Simulation summary

crystal  space group  theory  result
La3Pt3Si7  Amm2  r2SCAN  absorptive part of the interband relative permittivity at 0.5 eV 69; absorptive part of the interband relative permittivity at 0.75 eV 41; absorptive part of the interband relative permittivity at 1 eV 31; absorptive part of the interband relative permittivity at 1.25 eV 26; absorptive part of the interband relative permittivity at 1.5 eV 22; absorptive part of the interband relative permittivity at 2 eV 19
Cs4RbCa3Br12  #229  r2SCAN+rVV10  η of the EFG at Ca 0.00; Ca NQCC (absolute value) 3.22 MHz; frequency of the uppermost Ca NQR line 0.691 MHz
BaVMo2O8  P-3m1  r2SCAN+U  conduction-band effective mass 2.40 m0
Zr2SnSb3  #115  r2SCAN  CIELAB lightness 78; CIELAB a* (+ red, − green) -2; CIELAB b* 1; CIELAB chroma C* 2
C8H9NO2S  #2  r2SCAN+rVV10  n(C 2p) per atom summed over filled states 2.7; normalized first moment of the occupied C 2p projected density of states about the VBM -5.32 eV; n(H 1s) per atom summed over filled states 0.6; normalized first moment of the occupied H 1s projected density of states about the VBM -6.69 eV; n(O 2p) per atom summed over filled states 4.7; normalized first moment of the occupied O 2p projected density of states about the VBM -3.58 eV
YSc5  #8  r2SCAN  elastic constant C46 -1.0 GPa
Sc2Pt2Ga3Sn  #8  r2SCAN  n(Ga 4p) per atom summed over filled states 2.4; gallium 4p band centre (filled states only, Fermi level at zero) -3.77 eV; n(Sn 5s) per atom summed over filled states 1.3; tin 5s band centre (filled states only, Fermi level at zero) -8.39 eV; n(Sn 5p) per atom summed over filled states 2.8; tin 5p band centre (filled states only, Fermi level at zero) -3.92 eV
Mg2Ni3Sn  P63/mmc  r2SCAN  absorptive part of the interband relative permittivity at 0.5 eV 111; absorptive part of the interband relative permittivity at 0.75 eV 72; absorptive part of the interband relative permittivity at 1 eV 44; absorptive part of the interband relative permittivity at 1.25 eV 30; absorptive part of the interband relative permittivity at 1.5 eV 22; absorptive part of the interband relative permittivity at 2 eV 12
AlSiP  #156  r2SCAN  conduction-band effective mass 0.36 m0
Pt2RhSi  #12  r2SCAN  NN Pt–Si separation 2.37 angstrom; NN Rh–Si separation 2.37 angstrom
CsTlNbBr6  #15  r2SCAN+rVV10  m(Nb) 0.69 μB
BaBiIO6  P312  r2SCAN shifted to the HSE06 gap + SOC  refractive index in the long-wavelength limit 1.97; high-frequency relative permittivity 3.88; 589 nm refractive index 2.03; zero-frequency electronic birefringence Δn(0) 0.151; birefringence at 589 nm 0.170; Abbe number (ν_d) 20
Cr2TaSe6  #12  r2SCAN+rVV10  mean Bader basin volume V_Bader of Cr 10.2 Å³; mean Bader basin volume V_Bader of Ta 13.0 Å³; mean Bader basin volume V_Bader of Se 27.4 Å³
AmBrCl  #62  r2SCAN+rVV10 shifted to the HSE06 gap  n_a(589 nm) 2.28; refractive index at 589 nm for light polarized along b 2.30; c-axis refractive index at 589 nm 2.26
CaCrFeC2  #119  r2SCAN  volume per atom 12 Å^3/atom
Y2NiGa  #11  r2SCAN  DOS at the Fermi level 0.68 per eV per atom